With HSE06, we obtain for Cs3GeTe3 (C2/c) a calculated band gap of 1.9 eV.

With HSE06, we obtain for thallium cerium sulfide (Tl2CeS3) (C2/m) a calculated band gap of 1.2 eV.

With HSE06, we obtain for silver nickel bromide (Ag3NiBr8) (C2/m) a calculated band gap of 0.3 eV.

With r2SCAN, we obtain for La4Ir intermetallic (I4_1/amd) a calculated band gap of 0.0 eV.

With HSE06, we obtain for Li2SrRu2O7 (I4/mmm) a calculated band gap of 1.8 eV.

Calculations on rubidium titanium tin chloride (RbTiSn2Cl8) (P-1) with HSE06 yield a calculated band gap of 2.8 eV.

With HSE06, we obtain for strontium calcium hafnium oxide (Sr3CaHf4O12) (Pm) a calculated band gap of 5.9 eV.

Calculations on rubidium zinc scandium fluoride (RbZnScF6) (Imma) with HSE06 yield a calculated band gap of 7.0 eV.

With HSE06, we obtain for Nb2Sb2S7 (Imm2) a calculated band gap of 0.8 eV.

Calculations on lithium scandium plutonium sulfide (Li2ScPuS4) (P2/m) with HSE06 yield a calculated band gap of 1.4 eV.

Calculations on silver magnesium nickel fluoride (Ag2MgNiF6) (Fm-3m) with r²SCAN+U yield a calculated band gap of 2.5 eV.

With HSE06, we obtain for MgNiPtO4 (Imma) a calculated band gap of 2.4 eV.